Calculated properties

Within ωB97M-V/C-PCM//B3LYP-D4, the aqueous Si-Si bond oxidation reaction Si(OH)3-SiH3 + HOCl (cluster model of silicon) (+3 explicit H2O, 1 M etchant, 1-step oxidation) (remark: this method missed its lab check) is found to have an activation free energy at 25 °C (largest rise from the reactants or any earlier minimum) of 78.6 kJ/mol and a lg(k/s⁻¹) per bond from Eyring theory at 25 °C and c(etchant) = 1 mol/L of -1.0. Within PBEsol, 4H-PrAlO3 (cell relaxed at zero pressure) (remark: not checked against measurements; the 4H hexagonal cell's phonons weren't tested) is found to have a relative phase energy E − E(perovskite) of 452.9 meV per formula unit. Within LAK on r2SCAN geometries, the 36 In atoms in amorphous mixed oxide of indium, gallium and zinc in the atomic proportions 3:1:2 (defect-free, melt-quenched sample 5) (remark: such values missed their lab check, which had only other elements; a learned potential made the glass) is found to have a mean absolute ¹¹⁵In quadrupolar coupling constant C_Q over all sites of 194 MHz, an average magnitude of C_Q(¹¹⁵In) for the 4 In atoms bonded to 4 O of 238 MHz, an average magnitude of C_Q(¹¹⁵In) for the 20 In atoms bonded to 5 O of 192 MHz and an average magnitude of C_Q(¹¹⁵In) for the 12 In atoms bonded to 6 O of 184 MHz. copper vacancy defect in the amorphous phase of Cu50Zr50 (averaged over the different sites) was studied in RPBE on r2SCAN geometries (remark: not checked against measurements; a learned potential made the glass; sites were chosen for an easy hop of the host's atom), where its energy to form the vacancy, with the removed Cu atom placed in bulk Cu equals 1.12 eV. Within LAK, rock-salt SnP (Fm-3m) (r2SCAN structure) is found to have an areal ballistic conductance for transport normal to the (001) plane of 0.710 ×10¹⁵ S/m², an areal ballistic conductance for transport normal to the (110) plane of 0.812 ×10¹⁵ S/m² and an areal ballistic conductance for transport normal to the (111) plane of 0.855 ×10¹⁵ S/m². An O atom (neighbours Zn at 1.94 Å (which has 5 O), Ga at 2.00 Å (5 O), Zn at 2.05 Å (4 O), In at 2.11 Å (6 O); 2.43 Å from the defect) at interstitial H (charge -1; as H on metal; nearest metals Zn at 1.7 Å, Ga at 1.9 Å, In at 3.0 Å, In at 3.3 Å and Zn at 3.4 Å) in amorphous InGaZnO4 was studied in LAK on r2SCAN geometries (remark: such values missed their lab check; a learned potential made the glass; usually not the lowest form at this charge), where its ¹⁷O C_Q equals -2.13 MHz and its quadrupole asymmetry parameter η equals 0.74. HI adsorbed on the (010) surface of NiSi with mixed Ni/Si termination (lattice parameters b < a < c) was studied in detailed balance with unit sticking on rev-vdW-DF2 (remark: this method missed its lab check on binding energies), where its log10 k_des(200 °C) in s⁻¹ equals 10.6, its log10 k_des(300 °C) in s⁻¹ equals 11.3 and its log10 k_des(400 °C) in s⁻¹ equals 11.7. Within HSE06 on r2SCAN geometries, an O atom (bonded to 4 Zn; 2.69 Å from the defect) at interstitial H (charge -1; as H on metal; nearest metals Zn at 1.7 Å, Zn at 1.7 Å, Zn at 2.6 Å, In at 3.0 Å and Zn at 3.1 Å) in amorphous In-Zn oxide (In:Zn = 1:3) (remark: such values missed their lab check; a learned potential made the glass; usually not the lowest form at this charge; includes a lasting rearrangement of the glass; the sign means little, as η is near 1) is found to have a ¹⁷O C_Q of -2.16 MHz. The ligand transfer F* + TiCl4 → Cl* + TiFCl3, which hands Cl to a top Hf atom (originally bonded to 5 F and 3 O) on fluorinated m-HfO2(-111), F areal density 18.3 × 10¹⁴ cm⁻² (surface area of 1.31 nm² per cell) was studied in r2SCAN+rVV10 (remark: the starting site has a lower form; the surface is metastable, as it has a lower form), where its zero-point correction to the adsorption energy before reaction equals 0.03 eV. Within r2SCAN+rVV10, a vacancy of W beside O on Se's site in free-standing monolayer 2H-WSe2 (remark: such values missed their lab check) is found to have a charge-state transition level (+/0) referenced to the VBM of -0.05 eV, a charge-state transition level (+/0) under the CBM of 1.75 eV, a (+1/0) charge transition level relative to the vacuum level of -5.39 eV, a charge-state transition level (0/-) referenced to the VBM of 0.88 eV, a charge-state transition level (0/-) under the CBM of 0.83 eV and a (0/-1) charge transition level relative to the vacuum level of -4.47 eV. Within harmonic transition-state theory on RPBE//rev-vdW-DF2, the reaction SiCl3CH2CHCH2* → SiCl2CH2CHCH2* + Cl* on Si-terminated NiSi2(111) is found to have a log10 of the rate constant of the forward reaction in s⁻¹ at 200 °C of -1.4, a log10 of the rate constant of the forward reaction in s⁻¹ at 300 °C of 1.0, a log10 of the rate constant of the forward reaction in s⁻¹ at 400 °C of 2.7, a lg(k_rev/s⁻¹) at 300 °C, site-normalised, unit coverages of -4.9 and a log10 γ at 300 °C, γ = reaction probability per gas-surface collision of -18.9. Within ωB97X-D3(BJ), gaseous AsCl2(SMe) (name: dichloro(methanethiolato)arsine) is found to have a zero-point energy of 1.162 eV, a lowest vibrational frequency in the harmonic approximation of 71 cm^-1 and an ω_max (harmonic) of 3195 cm^-1. Within r2SCAN, S at the coincidence interface of Ir(111) with TiN(001) (one solute atom per 1.02 nm², matched at 16:11 surface cells, rotated by 4.3°, TiN strained by 3.6% and 0.3%) (remark: not checked against measurements; an idealized interface, with no sites tried inside the TiN) is found to have a solute binding energy at the most stable site relative to a substitutional site in bulk Ir, negative if bound of -1.45 eV. Within ωB97M-V/C-PCM//B3LYP-D4, H2SO4-induced splitting of WO2(OH)-OWO2OH (WO3 model cluster) at its W–O bond under aqueous conditions (microsolvated by 3 additional H2O, c(preassociated etchant) = 1 mol/L, entering ligand first adds to the metal center) (remark: this method missed its lab check; includes the metal's uptake of water; the metal may hold too few waters; forms with a further bridge, which can be much lower, were left out) is found to have a Gibbs free energy of the product complex relative to the separated reactants at 25 °C of -12.0 kJ/mol. the aqueous cleavage of the Hf-O bond of Hf(OH)3-OZr(OH)3 (a cluster model of doped or mixed HfO2) by HF (plus 3 explicit H2O, etchant conc. 1 M, route beginning with attachment of the incoming group to the metal) was studied in r2SCAN-D4/SMD//B3LYP-D4 (remark: this method missed its lab check; includes the metal's uptake of water; the metal may hold too few waters; forms with a further bridge, which can be much lower, were left out), where its relative Gibbs energy of the pre-reactive complex (25 °C, separated reactants as zero) equals -74.8 kJ/mol, its Gibbs free energy of the first transition state (Hf-F bond formation) relative to the separated reactants at 25 °C equals -56.1 kJ/mol, its Gibbs free energy of the intermediate (bond intact, new non-water ligand on the metal) relative to the separated reactants at 25 °C equals -127.4 kJ/mol, its Gibbs free energy of TS2 (Hf–O bond cleavage) relative to the separated reactants at 25 °C equals -60.6 kJ/mol and its Gibbs free energy of the product complex relative to the separated reactants at 25 °C equals -86.1 kJ/mol. a lone Al adatom at a step of Cu(100) whose edge runs along a close-packed row was studied in RPBE, where its ΔE(terrace → step foot) equals -0.413 eV. A free-standing 0.67 nm thick (111) film of Ir (Fm-3m) (3 atomic layers, with 7.8 F atoms/nm² adsorbed in an ordered layer on the top face, 300 K, current along [1-21]) was studied in PBEsol on rescaled r2SCAN geometries (remark: not checked against measurements), where its ballistic conductance divided by width (G_b/W) equals 14.4 G₀/nm, its area-normalized ballistic conductance equals 1.67 ×10¹⁵ S/m², its (G_bal/A)/(G_bal/A)_bulk equals 0.827, its conductivity ratio σ/σ_bulk assuming equal, constant relaxation times equals 0.649 and its ballistic conductance ratio G/G_clean (same crystallographic direction) equals 0.806. Within transition-state theory on rev-vdW-DF2//r2SCAN+rVV10, the reaction N-H* + TiI4 → N-TiI3* + HI on amorphous Si3N4 with 4.3×10¹⁴ cm⁻² NH2 and 4.3×10¹⁴ cm⁻² NH (supercell area 1.16 nm², p_gas = 10 Pa) (remark: this method missed its lab check on sticking probabilities; its edge-sharing tetrahedra may be unusually reactive; one patch of a glass that a learned potential made; other bonds change too; the adsorbed by-product has given its proton to another atom; the slab has a lower form) is found to have a log10 of the rate constant of the reverse reaction in s⁻¹ at 250 °C of 5.5. Within RPBE//rev-vdW-DF2, SiH2Cl(a) → SiHCl(a) + H(a) on the Si-terminated (111) face of CoSi2 (remark: not checked against measurements) is found to have a reaction energy for separately adsorbed reactants and products of -0.35 eV. Within RPBE//PBE0-D3(BJ), the gas-phase reaction Al(CH3CH2CH2CH2)(CH3)2 → AlH(CH3)2 + CH3CH2CHCH2 (remark: the same calculation in ωB97M-V missed its lab check on main-group barriers) is found to have a ΔH‡_298 (single step) of 96.1 kJ/mol. the Cl + K system (two neutral atoms in free space) (lowest electronic state found, relative to the separated-atom limit) was studied in scalar-relativistic ωB97M-V (remark: not checked against measurements), where its interaction energy ΔE_int at 0.15 Å equals 11264.2 eV, its interaction energy ΔE_int at 0.2 Å equals 6469.7 eV, its interaction energy ΔE_int at 0.25 Å equals 4126.4 eV, its interaction energy ΔE_int at 0.3 Å equals 2843.3 eV, its interaction energy ΔE_int at 0.35 Å equals 1961.6 eV and its interaction energy ΔE_int at 0.4 Å equals 1391.5 eV. An O atom (bonded to 2 In and 1 Ga at 1.86 to 2.14 Å) in amorphous In-Ga oxide (In:Ga = 3:1) (defect-free, quenched sample 3) was studied in HSE06 on r2SCAN geometries (remark: such values missed their lab check; a learned potential made the glass), where its ¹⁷O C_Q equals 5.67 MHz. the reaction Ta(NH2)I4* → Ta(NH2)I3* + I* on N-terminated ε-TaN(10-11) was studied in rev-vdW-DF2 (remark: the barrier may be far too high, as the path may not begin at the reactant's lowest pose), where its Ta–I distance in the transition state, breaking bond equals 3.34 Å, its magnitude of the TS imaginary frequency with the slab atoms held fixed equals 10 cm^-1, its transition-state net Bader charge of the adsorbate equals -0.73 e and its ZPE(TS) − ZPE(reactant state) equals -0.03 eV. Within PW6B95-D3(BJ)//ωB97X-D3(BJ), the gas-phase reaction Mo(CO)5 + Si(OH)2(OSiH3)2 → MoH(OSi(OH)(OSiH3)2)(CO)5 (second reactant: a molecular model of a geminal silanol; surface modeled: silica) (remark: not checked against measurements) is found to have a 298 K reaction enthalpy of -13.0 kJ/mol. An In atom (neighbours O at 2.04, 2.07, 2.09, 2.13 and 2.39 Å; nearest metal Zn at 3.04 Å; 4.72 Å from the defect) at an O vacancy (charge +1; the missing O was bonded to 1 In and 2 Ga; nearest metals Ga at 1.6 Å, Ga at 2.0 Å, In at 2.5 Å, Zn at 3.4 Å and Zn at 3.5 Å) in amorphous mixed oxide of indium, gallium and zinc in the atomic proportions 2:1:2 was studied in LAK on r2SCAN geometries (remark: a learned potential made the glass; the structure isn't a minimum in HSE06; it may ionize in a larger cell; this form is never the stable one in HSE06), where its atomic s spin population ρ_s in the PAW sphere equals 0.001 electrons, its p-orbital spin population in the atom's PAW sphere equals 0.000 electrons and its on-site d spin population (PAW sphere) equals 0.000 electrons. Within HSE06, Hf-site Cu (Cu_{Hf}) in HfZrO4 (hafnium zirconium oxide) (No. 4) (ordered compound, μ_i set to the pure elements) (remark: a hybrid suits this metal reservoir poorly; not checked against measurements) is found to have a ΔE_f(q = -3) with the Fermi energy at the VBM of 18.81 eV. Within CCSD(T) with measured sublimation enthalpies, the reaction Rh(hfac)(CO)2(g) + 1/2 SiH4(g) → Rh(s) + 1/2 SiH3OC(CF3)(CHC(CF3)(O))(g) + 1/2 Hhfac(g) + 2 CO(g) (Hhfac: hexafluoroacetylacetone (enol), hfac: hexafluoroacetylacetonate) is found to have a reaction enthalpy ΔH at T = 298 K of 0.31 eV. the gas-phase reaction MgCp2(NH2Me) → MgCp2 + MeNH2 was studied in ωB97M-V//PBE0-D3(BJ) (remark: not checked against measurements), where its bond dissociation enthalpy at 298 K equals 45.5 kJ/mol, its reaction Gibbs free energy at 298 K and 1 bar equals 4 kJ/mol, its reaction Gibbs free energy at 500 K and 1 bar equals -25 kJ/mol and its reaction Gibbs free energy at 700 K and 1 bar equals -55 kJ/mol. A Ga atom (bonded to 5 O; 3.44 Å from the defect) at an O vacancy (charge 0; the missing O was bonded to 4 Ga; nearest metals Ga at 1.3 Å, Ga at 1.6 Å, Ga at 2.3 Å, Ga at 2.3 Å and Ga at 3.4 Å) in amorphous indium-gallium oxide (1:5 In:Ga) was studied in HSE06 on r2SCAN geometries (remark: such values missed their lab check; a learned potential made the glass), where its gallium-71 quadrupolar coupling C_Q equals 12.9 MHz. Within RPBE//r2SCAN+rVV10, the reaction N(g) → N(surface) on initially clean Mo(110) after adsorption of 10.7 N atoms per nm² (surface area of 0.84 nm² per cell) (remark: r2SCAN+rVV10 missed its lab check; a rebuilt layer, which a real surface needn't reach) is found to have an integral reaction energy at this coverage, averaged from zero coverage of -6.08 eV. Within r2SCAN with HSE06 band edges, Sc-site Fe (Fe_{Sc}) in ScAl7N8 (scandium aluminum nitride) (No. 8) (ordered alloy) (remark: this method missed its lab check) is found to have a q_min (lowest stable charge state) of -1 e. an isolated pair of neutral F and Rb atoms (lowest electronic state found, head-on collision, by centre-of-mass energy) was studied in scalar-relativistic LDA (remark: not checked against measurements), where its r_min(E = 1 eV) equals 1.501 Å, its r_min(E = 3 eV) equals 1.442 Å, its r_min(E = 10 eV) equals 1.296 Å, its r_min(E = 30 eV) equals 1.091 Å, its r_min(E = 100 eV) equals 0.859 Å and its r_min(E = 300 eV) equals 0.656 Å.